At the DFT-r2SCAN level, fluorite IrO2 (Fm-3m) shows a DOS within ~0.2 eV of EF of 0.446 states/eV per atom and a Fermi-surface average of vF of 4.788 10⁵ m/s.
According to DFT-PBEsol, CdLiBi (P4/nmm, tetragonal) (on the lattice of MgLiBi) has a DOS within ~0.2 eV of EF of 0.289 states/eV per atom.
At the rSCAN level, a 2D form of YCl (+1.2% biaxial strain in its plane) shows a DOS within ~0.2 eV of EF of 1.800 states/eV per atom, an energy relative to the unstrained structure of 1.220 meV/atom and a mean normal membrane stress (tension positive) of 0.750 N/m.
According to DFT (LDA), B2 AlRu (Pm-3m, cubic) has a DOS within ~0.2 eV of EF of 0.768 states/eV per atom and a Fermi-surface average of vF of 5.712 10⁵ m/s.
At the DFT-r2SCAN level, MoRh (R-3m, rhombohedral) (+1% biaxial strain in the (0001) plane) shows a DOS within ~0.2 eV of EF of 0.864 states/eV per atom and a Fermi-surface average of vF of 6.213 10⁵ m/s.
According to RPBE+D3+SOC, Li2Ag4ZnPb (R-3m, rhombohedral) (-3.6% biaxial strain in the (0001) plane) has a DOS within ~0.2 eV of EF of 0.290 states/eV per atom.
According to DFT (LDA), NiSi (Pmmn, orthorhombic) has a DOS within ~0.2 eV of EF of 0.269 states/eV per atom and a Fermi-surface average of vF of 5.938 10⁵ m/s.
According to DFT-PBEsol, rock-salt CdTe (Fm-3m) has a DOS within ~0.2 eV of EF of 0.442 states/eV per atom and a Fermi-surface average of vF of 6.037 10⁵ m/s.
According to optB88-vdW, TaNbC2 (P4/mmm, tetragonal) (-1% biaxial strain in the (110) plane) has a DOS within ~0.2 eV of EF of 0.333 states/eV per atom and a Fermi-surface average of vF of 8.674 10⁵ m/s.
According to AM05, ZrNi4Ag (F-43m) has a DOS within ~0.2 eV of EF of 0.660 states/eV per atom.
According to LAK, ZrHfInC (P-6m2, hexagonal) (on the lattice of ZrTiInC) has a DOS within ~0.2 eV of EF of 0.244 states/eV per atom.
At the rev-vdW-DF2 level, CrPCl (P-6m2, hexagonal) (at 6 GPa) shows a DOS within ~0.2 eV of EF of 0.805 states/eV per atom, a spin polarization around the Fermi energy of 63.78 % and a largest local magnetic moment (spin contribution) of 3.629 Bohr magnetons.
At the DFT-PBEsol level, YAuOSe (R3m, rhombohedral) (on the lattice of YAgOSe) (remark: doubtful) shows a DOS within ~0.2 eV of EF of 0.316 states/eV per atom.
According to GFN1-xTB (tight binding), PtMoSe4 (P2/m) (at 1 GPa) has a DOS within ~0.2 eV of EF of 0.741 states/eV per atom.
At the DFT (LDA) level, CdNi3O4 (Pm-3m) (+0.5% uniaxial strain along [111]) shows a DOS within ~0.2 eV of EF of 0.836 states/eV per atom.
At the DFT (LDA) level, WPCl (P-6m2, hexagonal) (at 1 GPa) shows a DOS within ~0.2 eV of EF of 0.630 states/eV per atom.